Calculated properties

| Formula | Space group | System | Functional | Result |
|---|---|---|---|---|
| Li2HgSiSe4 | I-42m | (100) surface, 8.6 Å film | hybrid DFT (HSE06) | surface energy 0.47 J/m² |
| cubic Rb₂CaNiF₆ | #225 | - | AK13 | largest local magnetic moment (spin contribution) 1.771 μB |